r²SCAN+U+rVV10 with independent particles and HSE06's gap, at long wavelengths run on CdCl2-type nickel(II) chloride, using the Hubbard-U-corrected r2SCAN-rVV10 structure finished: real part of the refractive index = 1.92, birefringence magnitude = 0.0693
revPBE run on BaTe4O9 in C2/c (remark: of the electrons alone, at long wavelengths) finished: real part of the refractive index = 2.01, birefringence magnitude = 0.250
r2SCAN meta-GGA run on ferroelectric lithium niobate in R3c (remark: of the electrons alone, at long wavelengths) finished: real part of the refractive index = 2.21, birefringence magnitude = 0.0575 [measured: refractive index = 2.29 (single crystal, at 633 nm, listed as n0), size of the birefringence = 0.09 (single crystal, at 589 nm)]
HSE06 hybrid DFT run on alpha-gallium nitride (remark: of the electrons alone, at long wavelengths) finished: real part of the refractive index = 2.26, birefringence magnitude = 0.0305 [measured: refractive index = 2.4 (wurtzite, at 555 nm, 300 K)]
DFT-LDA run on B1 lithium bromide (remark: of the electrons alone, at long wavelengths) finished: real part of the refractive index = 1.92, birefringence magnitude = 0.000 [measured: refractive index = 1.784 (at 589 nm, 298 K)]
BLYP run on CaSnSiO₅ in C2/c (remark: of the electrons alone, at long wavelengths) finished: real part of the refractive index = 1.86, birefringence magnitude = 0.0504 [measured: refractive index = 1.784 (malayaite, at 589 nm, single value given for biaxial mineral)]
r2SCAN meta-GGA run on Ca3ZrSi2O9 in P21/c, on the r2SCAN+D4 structure (remark: of the electrons alone, at long wavelengths) finished: real part of the refractive index = 1.77, birefringence magnitude = 0.0268 [measured: refractive index = 1.658 (baghdadite, at 589 nm, middle principal value)]
revPBE+D3 run on B1 potassium fluoride (remark: of the electrons alone, at long wavelengths) finished: real part of the refractive index = 1.39, birefringence magnitude = 0.000 [measured: refractive index = 1.361 (at 589 nm, 298 K)]